First-principles data

According to r²SCANh, MoBe₂C₂ (P6₃/mmc) has an energy of formation of -0.24 eV/atom.
At the DFT-r2SCAN level, Ba₂SnMo₂N₄ (P1̄) shows a density of 5.02 g/cm³, an energy above competing phases of 166 meV/atom, a cohesive energy of 4.85 eV/atom and a states at Fermi level of 0.22 per eV per atom.
According to r²SCANh, Rb₃Cu₂O₅ (Cmcm) has an energy of formation of -0.98 eV/atom.
At the DFT-r2SCAN level, MnAs₂ (Pnnm) shows an energy of formation of -0.28 eV/atom.
At the DFT-r2SCAN level, a (011)-oriented surface of Pt₂Al₃Si (Pmma) shows a work function of 4.51 eV.
According to DFT-r2SCAN, Zn₉Ti₃V₄N₁₆ (P4̄) has an energy of formation of -0.78 eV/atom.
At the DFT-HSE06 level, PbNd₂Si₂Se₈ (Cc) (remark: 4f levels left out) shows a calculated least direct gap of 2.63 eV and a calculated band gap with spin-orbit coupling of 2.22 eV.
At the DFT-r2SCAN level, Hf₂Nb₂Fe₄Ge₃Si₄ (I4/mmm) shows a volume of 14.2 Å³/atom.